titanium nickel aluminum antimonide (Ti2Ni2AlSb) in R3m, rhombohedral by DFT (PBEsol) → lattice constant a 4.067 Å, lattice constant c 20.06 Å